RbSrMnCl5 (C2/c, monoclinic) | hybrid DFT (HSE06) | calculated band gap: 5.6 eV